WSe2 (0001) (P63/mmc) with an In (101) (I4/mmm) overlayer by r²SCAN+rVV10 (remark: this method failed a lab check: work of separation) => interface separation energy 0.390 J/m²
GaP (110) (F-43m) with a NiSi2 (110) (Fm-3m) overlayer by r²SCAN+rVV10 (remark: this method failed a lab check: work of separation) => interface separation energy 1.57 J/m²
In0.375Ga0.625As/In0.9375Al0.0625P heterojunction (substrate: In0.375Ga0.625As(001)) by HSE06 + spin-orbit coupling => conduction-band offset (In0.9375Al0.0625P minus In0.375Ga0.625As) 0.347 eV, valence-band offset (In0.375Ga0.625As minus In0.9375Al0.0625P) 0.449 eV, calculated E_g(In0.375Ga0.625As) 0.743 eV, calculated E_g(In0.9375Al0.0625P) 1.54 eV
TiSi2 (010) (Cmcm)/BAs (110) (F-43m) interface by r²SCAN+rVV10 with HSE06 band edges (remark: this method failed a lab check: a barrier's change between two metals on one substrate) => n-type Schottky barrier height 1.52 eV, p-type Schottky barrier height 0.232 eV
LiF (100) (Fm-3m) on GaGeTe (0001) (R-3m) by r²SCAN+rVV10 with HSE06 band edges => valence-band offset (LiF minus GaGeTe) -4.64 eV, conduction-band offset (LiF minus GaGeTe) 6.40 eV
GaN–a-ZrO1.22N0.52 interface by dielectric-dependent PBE0 (remark: a learned potential made the glass) => calculated forbidden gap width of the dielectric 3.94 eV
KCl (100) (Fm-3m) on AgAlSe2 (101) (I-42d) by r²SCAN+rVV10 with HSE06 band edges => valence-band offset (KCl minus AgAlSe2) -2.13 eV, conduction-band offset (KCl minus AgAlSe2) 2.15 eV
Zn0.5625Cd0.4375Se/Cd0.1875Mg0.8125Se heterojunction (substrate: Zn0.75Cd0.25Se(001)) by HSE06 + spin-orbit coupling => conduction-band offset (Cd0.1875Mg0.8125Se minus Zn0.5625Cd0.4375Se) 0.551 eV, valence-band offset (Zn0.5625Cd0.4375Se minus Cd0.1875Mg0.8125Se) 0.625 eV, calculated E_g(Zn0.5625Cd0.4375Se) 1.79 eV, calculated E_g(Cd0.1875Mg0.8125Se) 2.96 eV
SiO2 (10-10) (P3221) with a KErS2 (10-14) (R-3m) overlayer by r²SCAN+rVV10 => shortest interfacial contact distance 2.04 Å
SiO2 (001) (P41212) on HfZrO4 (001) (P21) [ferroelectric hafnia (100)] by r²SCAN+rVV10 with HSE06 band edges => valence-band offset (SiO2 minus HfZrO4) -0.889 eV, conduction-band offset (SiO2 minus HfZrO4) 0.947 eV
BaNbO3 (100) (Pm-3m) with a NdSe (100) (Fm-3m) overlayer by r²SCAN+rVV10 => interface separation energy 1.96 J/m², shortest interfacial contact distance 2.63 Å, contact potential difference Φ(NdSe) − Φ(BaNbO3) 0.289 eV
Hg0.6875Cd0.3125Te/Hg0.125Zn0.375Cd0.5Te heterojunction (substrate: CdTe(001)) by HSE06 + spin-orbit coupling => conduction-band offset (Hg0.125Zn0.375Cd0.5Te minus Hg0.6875Cd0.3125Te) 0.786 eV, valence-band offset (Hg0.6875Cd0.3125Te minus Hg0.125Zn0.375Cd0.5Te) 0.189 eV, calculated E_g(Hg0.6875Cd0.3125Te) 0.105 eV, calculated E_g(Hg0.125Zn0.375Cd0.5Te) 1.08 eV
PbO (100) (Pbcm) on BaNiO3 (10-10) (P63/mmc) by r²SCAN+rVV10 with HSE06 band edges => valence-band offset (PbO minus BaNiO3) 0.564 eV, conduction-band offset (PbO minus BaNiO3) 0.267 eV
GaAs (110) (F-43m) with a ZnSe (110) (F-43m) overlayer by r²SCAN+rVV10 => interface separation energy 1.34 J/m², shortest interfacial contact distance 2.41 Å, interface dipole potential -0.0188 eV
CaTe (100) (Fm-3m) on GeSe (100) (Pnma) by r²SCAN+rVV10 with HSE06 band edges => valence-band offset (CaTe minus GeSe) -0.248 eV, conduction-band offset (CaTe minus GeSe) 0.444 eV
Pm-3m RuAl(100) on F-43m GaN(110), fit 2 by r²SCAN+rVV10 (remark: this method failed a lab check: work of separation) => interface separation energy 3.47 J/m²